1. adsorbate-free Ru(0001), surface Ru atom (bonded to 9 Ru, and to 2 C of the adsorbate; 0.1 Å above the adsorbate-free surface's top heavy atom) beside the adsorbed product of the step Cu(acac)2 → Cu(acac)* + acac*, surface concentration Γ = 0.99 nm⁻²: PBEsol ΔSCF on r2SCAN+rVV10 geometries (remark: its lab check passed, but had no case like this; the product may have lower forms) Ru 3d5/2 core-level binding energy (CLBE, Fermi-level reference, aligned to one measured peak) 279.74 eV, Ru 3d5/2 core-level shift with respect to the substrate line -0.25 eV
2. clean RuAl(110) slab, surface Ru atom (bonded to 6 Al and 4 Ru, and to C and Ru of the adsorbate; 0.1 Å above the adsorbate-free surface's top heavy atom) beside reacted RuCp2 (split into C10H9Ru (on Al and Ru) and H (on Ru)), surface concentration Γ = 1.00 nm⁻²: r2SCAN ΔSCF on r2SCAN+rVV10 geometries (remark: its lab check passed, but had no case like this; its calibration, in a metal, may not carry over; other products may be lower) Ru 3d5/2 core-level binding energy (CLBE, Fermi-level reference, aligned to one measured peak) 278.81 eV